Computed values

diamond cubic Si (space group Fd-3m), S on Si's site next to interstitial Cl, charge 0, Cs symmetry; r2SCAN meta-GGA; average distance between the defect S and its 2 neighbouring Si atoms in a supercell of 64 lattice sites sampled at a single k-point: 2.169 Å; d(Cl–Si) at the defect (64-atom host supercell, 1 k-point): 2.135 Å; net spin magnetic moment: 1 μB